1. TiWO₅ (space group P2₁): DFT-PBEsol incompressibility 155 GPa
2. KSc₄GeS₄ (space group R3̄m): DFT (r2SCAN) incompressibility 71 GPa
3. CaYThSb3 (space group Imm2): DFT (r2SCAN) incompressibility 58 GPa
4. Nd₅NSe₄ (space group R3̄m): DFT (r2SCAN) incompressibility 87 GPa
5. Zr₂AsTe₂ (space group R3̄m): DFT (r2SCAN) incompressibility 32 GPa
6. InSi24Sb8 (space group P-3m1): DFT (r2SCAN) incompressibility 30 GPa
7. LiZnSiPN₄ (space group I4̄): DFT (r2SCAN) incompressibility 186 GPa
8. Ti6O11 (space group C2/m): DFT (r2SCAN) incompressibility 152 GPa